Calculated properties

I4/mcm Zr2Si(101) on P63mc AlN(11-20), fit 2 by r²SCAN+rVV10 with HSE06 band edges (remark: this method failed a lab check: a barrier's change between two metals on one substrate) -> electron barrier 2.49 eV, hole barrier 3.15 eV
Fm-3m Rb2Te(111) on Pmc21 AlInN2(100) [wurtzite (11-20)] by r²SCAN+rVV10 with HSE06 band edges -> valence offset (film less substrate) -0.155 eV, conduction offset (film less substrate) -0.149 eV
zinc-blende ZnTe(110)/cubic LiI(100), coincidence cell 3 by r²SCAN+rVV10 -> work of separation 0.259 J/m², shortest distance across 2.80 Å, interface dipole 0.569 eV
monoclinic InTaO4(010)/cubic C(100) by r²SCAN+rVV10 -> work of separation 2.63 J/m², shortest distance across 1.42 Å, interface dipole -1.48 eV